Calculated properties

amorphous InGaZnO4 of low density (5.24 g/cm³), O atom (neighbours Ga at 1.86 Å (which has 4 O), In at 2.20 Å (5 O), In at 2.32 Å (5 O), In at 2.43 Å (5 O); 2.75 Å from the defect) at an O vacancy holding one H (charge +1; as H on metal; the missing O was bonded to 1 In, 1 Ga and 1 Zn; nearest metals Zn at 1.8 Å, In at 2.0 Å, Ga at 2.8 Å, Zn at 3.0 Å and Zn at 3.3 Å) by r2SCAN meta-GGA (remark: such values missed their lab check; a learned potential made the glass; the structure isn't a minimum in HSE06; the sign means little, as η is near 1) -> C_Q(¹⁷O) 3.30 MHz, electric-field-gradient (EFG) asymmetry η 0.98